Computed values

DFT-r2SCAN predicts that Cr₂NbWN₄ in P3m1, No. 156 (+1.6% (0001) biaxial strain) has a lattice constant a of 3.208 Å, a lattice constant c of 10.27 Å, a density of 7.927 g/cm³, a mean distance to the nearest neighbour of 1.929 Å, a shortest distance from W to its first shell of neighbours of 1.989 Å and a longest distance from W to its first shell of neighbours of 2.151 Å. DFT-r2SCAN gives ZrTi5S8 in Cmmm (+1.5% uniaxial strain along [001]) a lattice constant a of 6.950 Å, a lattice constant b of 9.738 Å, a lattice constant c of 7.142 Å, a density of 4.034 g/cm³, a mean distance to the nearest neighbour of 2.460 Å and a shortest distance from Ti to its first shell of neighbours of 2.435 Å.